Formula & Space group & Case & Functional & Formation energy from the elements [eV/atom] & observed \\
\hline
In & No. 70 & spin-unpolarized & r²SCAN & -0.01 & - \\
ScB$_{3}$S$_{6}$ & No. 205 & - & r²SCAN+rVV10 & -0.83 & - \\
Sc$_{3}$NbN$_{4}$ & No. 164 & - & r²SCAN & -2.02 & - \\
MnHf3N3 & P4/nmm & - & r²SCAN & -1.59 & - \\
CoSn & No. 194 & - & r²SCAN & 0.09 & CoSn (P6/mmm): formation enthalpy = -7 kcal/mol, or -0.152 eV/atom (298 K) \\
SrLaMnFeO$_{6}$ & No. 146 & - & r²SCAN+U & -2.72 & - \\
BaNi$_{6}$Cr$_{6}$GeO$_{18}$ & No. 148 & - & HSE06 & -1.98 & - \\
PtTi$_{2}$O$_{6}$ & No. 14 & - & r²SCAN & -2.41 & - \\